Simulation summary

bare a-InGaZnO4, surface Ga atom (bonded to 4 O, and to F of the adsorbate; 1.9 Å below the adsorbate-free surface's top heavy atom) beside reacted CF2 (split into CF (on Ga and O) and F (on Ga and Zn)), coverage = 0.86/nm2 by HSE06 ΔSCF on r2SCAN+rVV10 geometries (remark: its lab check passed, but had no case like this; one small patch, and a learned potential made the glass; its calibration, in a metal, may not carry over; other products may be lower) → gallium 2p3/2 ionisation energy referred to the adsorbate-free surface's vacuum level after calibration against a single measured line 1123.93 eV
clean GaN(10-10), surface Ga atom (bonded to 3 N, and to O of the adsorbate; level with the adsorbate-free surface's top heavy atom) beside intact adsorbed acetic acid, coverage = 1.01/nm2 by HSE06 ΔSCF on r2SCAN+rVV10 geometries (remark: its lab check passed, but had no case like this; its calibration, in a metal, may not carry over; at best metastable, as a reacted form is lower) → gallium 2p3/2 ionisation energy referred to the adsorbate-free surface's vacuum level after calibration against a single measured line 1121.91 eV